When a supported Fe_2 cluster on 1L HfS<sub>2</sub> (1T polytype) (prior to any reaction with the substrate) is calculated with rev-vdW-DF2 (remark: the same calculation in r2SCAN+rVV10 missed its lab check; rests on an intact structure that is metastable against reacting with the surface), the energy of the heaped or upright form less the flat-lying form is 1.15 eV.